Computed values

Y adatom on a freestanding 2H-MoSe2 monolayer by hybrid DFT (HSE06) (remark: the same atoms are lower as another defect; such sites, shapes and spins missed their lab check) -> Y height above the top atomic layer in charge state +1 1.93 Å, Bader charge of the Y atom in charge state +1 1.35 e, d_min(Y–Se) in charge state 0 2.72 Å, Y height above the top atomic layer in charge state 0 1.94 Å, Bader charge of the Y atom in charge state 0 1.20 e, d_min(Y–Se) in charge state -1 2.68 Å